## CaLaIr (Pnma, no. 62), Sr_Ca defect, 1 out of 8
r2SCAN results
unit-cell parameter a: 8.224 Å
lattice constant b: 4.491 Å
lattice parameter c: 8.789 Å
average distance from the dopant site to its 13 nearest neighbors: 3.548 Å
atomic volume change ΔΩ/Ω0: 0.944 %

## BaAl4SeS6 (P1), middle pair
r²SCAN+SOC results
remark: doubtful: it includes the strain energy of another functional's geometry
pair binding energy (negative = bound): -0.023 eV

## BaOsO₃ (Pm3̄m, no. 221)
HISS results
maximum local spin moment: 1.205 Bohr magnetons

## La₆Ag₂Zn (P3̄m1, no. 164)
PET-MAD-S 1.6 (machine-learned potential) results
bulk modulus K: 37 GPa